Q: What does PBEsol give for a substitutional Pt impurity at the Ru site (PtRu) in intermetallic RuAl (space group Pm-3m, cubic) (remark: not checked against measurements)?
A: The defect formation energy relative to the lowest-energy Pt site at the Ru-rich limit where a native defect becomes spontaneous is 0.00 eV, the defect formation energy relative to the lowest-energy Pt site at the Al-rich limit where a native defect becomes spontaneous is 0.00 eV and the E<sub>f</sub> − E<sub>f</sub>,min for Pt sites at mid-range chemical potentials is 0.00 eV.

Q: What does RPBE give for a substitutional Pt impurity at the Si site (PtSi) in nickel silicide NiSi<sub>2</sub> (space group Fm-3m, cubic) (remark: not checked against measurements; the real crystal may never be dilute in its defects)?
A: The defect formation energy relative to the lowest-energy Pt site at the Ni-rich limit where a native defect becomes spontaneous is 0.00 eV, the defect formation energy relative to the lowest-energy Pt site at the Si-rich limit where a native defect becomes spontaneous is 1.71 eV and the E<sub>f</sub> − E<sub>f</sub>,min for Pt sites at mid-range chemical potentials is 0.72 eV.

Q: What does RPBE give for a substitutional Pt impurity at the Si site (PtSi) in titanium silicide TiSi<sub>2</sub> (space group Fddd, orthorhombic) (axes labelled so that c > b > a) (remark: not checked against measurements)?
A: The defect formation energy relative to the lowest-energy Pt site at the Ti-rich limit where a native defect becomes spontaneous is 0.00 eV, the defect formation energy relative to the lowest-energy Pt site at the Si-rich limit where a native defect becomes spontaneous is 3.71 eV and the E<sub>f</sub> − E<sub>f</sub>,min for Pt sites at mid-range chemical potentials is 1.18 eV.

Task: estimate the RPBE result for a substitutional Pt impurity at the Si site (PtSi) in rhodium silicide RhSi (space group Pnma, orthorhombic) (remark: not checked against measurements).
Answer: defect formation energy relative to the lowest-energy Pt site at the Rh-rich limit where a native defect becomes spontaneous 0.00 eV, defect formation energy relative to the lowest-energy Pt site at the Si-rich limit where a native defect becomes spontaneous 5.26 eV and E<sub>f</sub> − E<sub>f</sub>,min for Pt sites at mid-range chemical potentials 2.42 eV

Q: What does RPBE give for a substitutional Pt impurity at the Al site (PtAl) in intermetallic NiAl (space group Pm-3m, cubic) (remark: not checked against measurements)?
A: The defect formation energy relative to the lowest-energy Pt site at the Ni-rich limit where a native defect becomes spontaneous is 0.03 eV, the defect formation energy relative to the lowest-energy Pt site at the Al-rich limit where a native defect becomes spontaneous is 1.85 eV and the E<sub>f</sub> − E<sub>f</sub>,min for Pt sites at mid-range chemical potentials is 0.94 eV.